DFT results

According to MACE-MPA-0 (machine-learned potential), Hf2PdPtGe2 in Pmc21 has a formation energy of -0.9 eV/atom.